formula & case & method & remark & E$_{seg}$ relative to a substitutional site in bulk Cu (negative if bound) [eV] \\
\hline
Ag-doped Cu Σ5 (310)[001] symmetric tilt grain boundary (fcc) & X_Cu substitutional at the GB, distance to GB plane 2.1 Å, one X atom per 0.81 nm² & DFT-r2SCAN & this method missed its lab check & -0.18 \\